Computed values

- reaction Sc(CH3C(O)CHC(CH2)O)(acac)2* → Sc(acac)2* + CH3C(O)CHC(CH2)O* on Al/Sc-terminated Al3Sc(111), acac: acetylacetonate: harmonic transition-state theory on rev-vdW-DF2 (remark: this method missed its lab check on barriers) log₁₀ of the forward rate constant kf (s⁻¹) at 200 °C 6.6, log₁₀ of the forward rate constant kf (s⁻¹) at 300 °C 8.1, log₁₀ of the forward rate constant kf (s⁻¹) at 400 °C 9.2, log₁₀(k_−1/s⁻¹), reverse step, per site with θ = 1 for each reacting adsorbate, T = 300 °C 8.6
- reaction Hf(Cp)* → Hf* + (Cp)* on Hf/N-terminated HfN(100): rev-vdW-DF2 (remark: this method puts whole depositions too far uphill; the program warned about an electronic state) energy change of the surface reaction, each species adsorbed on its own 1.09 eV
- oxygen vacancy near the a-HfO2/a-InGaZnO4 interface, 0.1 Å into the amorphous InGaZnO4 from interface 2, total charge +1, reaction: H in the O vacancy → the vacancy + H on a nearby anion: DFT-r2SCAN (remark: one path at one site in one model; an end point may not be fully relaxed; the products have a lower arrangement; not checked against measurements) reverse energy barrier 0.27 eV, ΔE = E_final − E_initial 1.00 eV
- amorphous phase of In-Ga-Zn-O with 5:1:6 cation stoichiometry, O atom (neighbours Ga at 1.86 Å (which has 4 O), Zn at 1.96 Å (4 O), In at 2.15 Å (5 O), Zn at 2.29 Å (4 O); 2.83 Å from the defect) at an O vacancy (charge +2; the missing O was bonded to 1 In, 1 Ga and 2 Zn; nearest metals In at 2.2 Å, Zn at 2.6 Å, Zn at 2.8 Å, Ga at 2.9 Å and Zn at 3.0 Å), broadening width 1 eV, energies corrected to reproduce the experimental peak in ZnO: LAK with a full core hole on r2SCAN geometries (remark: not checked against measurements; a learned potential made the glass; the structure isn't a minimum in HSE06) X-ray absorption cross-section σ at O K-edge peak 1 of 4 0.93 Mb, maximum cross-section σ_max of O K-edge absorption peak 2 of 4 0.99 Mb, photoabsorption cross-section σ at the 3rd of 4 O K-edge peaks 0.44 Mb, absolute height of the 4th of 4 oxygen K-edge XAS peaks 0.30 Mb